DFT results

| compound | system | theory | remark | result |
|---|---|---|---|---|
| Ge:Sb (Fd-3m, 3.12 at.% substitutional, N_Sb = 1.4×10²¹ cm⁻³) | periodic array of neutral dopants, at the undoped r2SCAN lattice, conduction band edge taken at L | r2SCAN meta-GGA | not checked against measurements | SOC-induced change in EF − E_CBM (undoped host, rigid-band approximation, same electron concentration) 0.000 eV |
| GaAs (F-43m) with 6.25% of the Ga atoms replaced by Mg (1.4×10²¹ cm⁻³) | host at its undoped r2SCAN lattice constants, with an ordered array of neutral impurities | r2SCAN meta-GGA | not checked against measurements | change in Fermi level penetration into the valence band caused by the spin–orbit interaction (undoped host, rigid-band model, matched hole concentration) 0.102 eV |